First-principles data

zirconium oxide ZrO2 (Pca21, orthorhombic), molybdenum replacing zirconium by the study of a defect in HSE06 (with r2SCAN's lattice and size correction) → donor level below the CBM (HSE06) 2.93 eV, acceptor transition level of the defect above the valence band maximum (HSE06) 3.82 eV, HSE06-calculated depth ΔE of the deepest defect level from the closer of Ec and Ev 2.57 eV
In2GeSe4 (C2/m, monoclinic), iridium replacing germanium by a hydrogen-like model (on r2SCAN+rVV10's band mass) (remark: a hydrogen-like estimate) → donor level below the CBM (HSE06) 0.00 eV, HSE06-calculated depth ΔE of the deepest defect level from the closer of Ec and Ev 0.00 eV
KHoO2 (R-3m), Ta on Ho's site by the study of a defect in HSE06 (with r2SCAN's lattice and size correction) (remark: 4f levels left out) → donor level below the CBM (HSE06) 0.61 eV, acceptor transition level of the defect above the valence band maximum (HSE06) 5.26 eV, HSE06-calculated depth ΔE of the deepest defect level from the closer of Ec and Ev 1.38 eV
hafnium zirconium oxide Hf3ZrO8 (P-1, triclinic), technetium replacing zirconium by the study of a defect in HSE06 (with r2SCAN's lattice and size correction) → donor level below the CBM (HSE06) 3.67 eV, acceptor transition level of the defect above the valence band maximum (HSE06) 4.36 eV, HSE06-calculated depth ΔE of the deepest defect level from the closer of Ec and Ev 1.87 eV
scandium telluride Sc2Te3 (Fddd, orthorhombic), yttrium interstitial defect by a hydrogen-like model (on r2SCAN+rVV10's band mass) (remark: a hydrogen-like estimate) → donor level below the CBM (HSE06) 0.01 eV, HSE06-calculated depth ΔE of the deepest defect level from the closer of Ec and Ev 0.09 eV
CdZn4Te4Se (Imm2, orthorhombic), yttrium replacing cadmium by a hydrogen-like model (on r2SCAN+rVV10's band mass) (remark: a hydrogen-like estimate) → donor level below the CBM (HSE06) 0.02 eV, HSE06-calculated depth ΔE of the deepest defect level from the closer of Ec and Ev 0.02 eV
Cd2OTe (I-42d, tetragonal), lutetium replacing cadmium by a hydrogen-like model (on r2SCAN's band mass) (remark: a hydrogen-like estimate) → donor level below the CBM (HSE06) 0.00 eV, HSE06-calculated depth ΔE of the deepest defect level from the closer of Ec and Ev 0.00 eV
skippenite (Bi2TeSe2), bismuth-site vacancy by the study of a defect in HSE06 (with r2SCAN+rVV10's lattice and size correction) → donor level below the CBM (HSE06) 0.64 eV, acceptor transition level of the defect above the valence band maximum (HSE06) 0.53 eV, HSE06-calculated depth ΔE of the deepest defect level from the closer of Ec and Ev 0.53 eV